a Fe5Si(0 1 0) slab (Cmmm, No. 65) (5.9 Å film) was studied in HSEsol, where its average DOS within approximately ±0.2 eV of the Fermi level equals 0.329 states/eV per atom, its spin polarization near the Fermi level equals -26.34 % and its largest local magnetic moment (spin contribution) equals 3.099 Bohr magnetons.
a CeRuSiH(1 0 0) slab (P4/nmm, No. 129) (8.3 Å film) was studied in PBEsol+SOC, where its average DOS within approximately ±0.2 eV of the Fermi level equals 1.702 states/eV per atom, its largest local magnetic moment (spin contribution) equals 0.268 Bohr magnetons and its magnitude of the largest atomic orbital magnetic moment equals 0.206 Bohr magnetons.
a Ti5NbIr6(0 1 0) slab (Immm, No. 71) (10.5 Å film) was studied in HISS, where its average DOS within approximately ±0.2 eV of the Fermi level equals 0.387 states/eV per atom.
The (11-20) surface of Pd2Cu7 (P-31m) (4.5 Å film) was studied in PBEsol (remark: doubtful), where its average DOS within approximately ±0.2 eV of the Fermi level equals 0.309 states/eV per atom.
a Ba8Ca(1 0 0) slab (I4/mmm, No. 139) (12.8 Å film) was studied in PBEsol (remark: doubtful: the cells may differ in a second way, such as a distortion that only some of them made, so their differences needn't come from the stated change), where its average DOS within approximately ±0.2 eV of the Fermi level equals 1.951 states/eV per atom.
Hf5In2 (C2/m, No. 12) was studied in HSE12s, where its average DOS within approximately ±0.2 eV of the Fermi level equals 0.726 states/eV per atom.
EuIr2Si2 (I4/mmm, No. 139) was studied in HSE06, where its average DOS within approximately ±0.2 eV of the Fermi level equals 0.272 states/eV per atom, its spin polarization near the Fermi level equals 17.82 % and its largest local magnetic moment (spin contribution) equals 6.877 Bohr magnetons.
Ta5Pd (P4/mmm, No. 123) was studied in HISS, where its average DOS within approximately ±0.2 eV of the Fermi level equals 0.739 states/eV per atom.
a Co2CuAl3(1 1 0) slab (P4/mmm, No. 123) (10.0 Å film) was studied in HSE06, where its average DOS within approximately ±0.2 eV of the Fermi level equals 0.244 states/eV per atom, its spin polarization near the Fermi level equals -16.32 % and its largest local magnetic moment (spin contribution) equals 1.573 Bohr magnetons.
Within PBEsol, a BaMnFeP2(1 0 0) slab (I-4m2, No. 119) (5.7 Å film) is found to have an average DOS within approximately ±0.2 eV of the Fermi level of 0.496 states/eV per atom, a spin polarization near the Fermi level of -17.20 % and a largest local magnetic moment (spin contribution) of 2.926 Bohr magnetons.
Within HSE03, a Ta3Ga2N(0 0 1) slab (P4_132, No. 213) (7.0 Å film) is found to have an average DOS within approximately ±0.2 eV of the Fermi level of 0.398 states/eV per atom.
A (001) thin film of Au3Ag4 (about 12 Å thick, with Hg for the outermost Ag) was studied in PBEsol, where its average DOS within approximately ±0.2 eV of the Fermi level equals 0.280 states/eV per atom.
Within r2SCAN+SOC, Au6Ag2Ge (Cmmm, No. 65) is found to have an average DOS within approximately ±0.2 eV of the Fermi level of 0.319 states/eV per atom.
Within PBEsol, a V7Mo2(1 0 0) slab (C2/m, No. 12) (9.0 Å film) is found to have an average DOS within approximately ±0.2 eV of the Fermi level of 1.204 states/eV per atom.
Ti4Nb3 (I4/mmm, No. 139) was studied in HSEsol, where its average DOS within approximately ±0.2 eV of the Fermi level equals 1.397 states/eV per atom.
Within r2SCAN+rVV10, a LaNiGe2(0 0 1) slab (Pnma, No. 62) (5.2 Å film) (remark: doubtful) is found to have an average DOS within approximately ±0.2 eV of the Fermi level of 0.454 states/eV per atom.
Within BEEF-vdW, the (10-10) surface of Cu3Zn (P63/mmc) (8.8 Å film) is found to have an average DOS within approximately ±0.2 eV of the Fermi level of 0.324 states/eV per atom.
Within PBEsol, a (100) film of Co2Ge (about 7 Å thick, with Ni for the outermost Co) is found to have an average DOS within approximately ±0.2 eV of the Fermi level of 1.243 states/eV per atom, a spin polarization near the Fermi level of -52.46 % and a largest local magnetic moment (spin contribution) of 1.290 Bohr magnetons.
YB (Cmcm, No. 63) was studied in OFR2, where its average DOS within approximately ±0.2 eV of the Fermi level equals 0.661 states/eV per atom and its average Fermi velocity equals 4.246 10⁵ m/s.
The (001) surface of Sc2IrO6 (P42/mnm) (14.0 Å film) was studied in PBEsol, where its average DOS within approximately ±0.2 eV of the Fermi level equals 0.734 states/eV per atom.
The (100) surface of Ru3CoAl4 (I4/mmm) (10.4 Å film) was studied in r2SCAN+rVV10, where its average DOS within approximately ±0.2 eV of the Fermi level equals 0.778 states/eV per atom.
a NdRh2B2C(1 0 0) slab (I4/mmm, No. 139) (3.8 Å film) was studied in PBEsol (remark: doubtful), where its average DOS within approximately ±0.2 eV of the Fermi level equals 1.127 states/eV per atom and its spin polarization near the Fermi level equals 66.28 %.
Within MS-B86bl, a full-Heusler ScAu2Al(1 1 0) slab (4.6 Å film) (remark: doubtful) is found to have an average DOS within approximately ±0.2 eV of the Fermi level of 0.505 states/eV per atom.
a Ti3W2Zn(1 1 0) slab (P4/mmm, No. 123) (9.0 Å film) was studied in HLE17, where its average DOS within approximately ±0.2 eV of the Fermi level equals 1.404 states/eV per atom.
The (10-10) surface of Ti3TaSn2 (P-3m1) (8.1 Å film) was studied in EV93, where its average DOS within approximately ±0.2 eV of the Fermi level equals 1.139 states/eV per atom.
a tantalum(IV) oxide(1 1 0) slab (I4_1/a, No. 88) (3.4 Å film) was studied in r2SCAN, where its average DOS within approximately ±0.2 eV of the Fermi level equals 0.457 states/eV per atom.
a Ti2NbIn(1 1 0) slab (Fm-3m, No. 225) (4.6 Å film) was studied in r2SCAN, where its average DOS within approximately ±0.2 eV of the Fermi level equals 1.247 states/eV per atom.
a Sc6In2N(1 1 1) slab (Fm-3m, No. 225) (10.3 Å film) was studied in r2SCAN+SOC, where its average DOS within approximately ±0.2 eV of the Fermi level equals 1.105 states/eV per atom.
a cobalt metal(10-11) slab (P6/mmm, No. 191) (9.8 Å film) was studied in HSE06 (remark: doubtful: the cells may be in different spin or electronic states, so their differences needn't come from the stated change), where its average DOS within approximately ±0.2 eV of the Fermi level equals 0.269 states/eV per atom and its spin polarization near the Fermi level equals -10.50 %.
TiTaMo2 (Cmcm, No. 63) was studied in rev-vdW-DF2, where its average DOS within approximately ±0.2 eV of the Fermi level equals 1.272 states/eV per atom.
Within r2SCAN+SOC, the (111) surface of Fr2TaCl6 (Fm-3m) (6.0 Å film) is found to have an average DOS within approximately ±0.2 eV of the Fermi level of 1.125 states/eV per atom.
NiCu3 (Pmmn, No. 59) was studied in rev-vdW-DF2, where its average DOS within approximately ±0.2 eV of the Fermi level equals 0.428 states/eV per atom.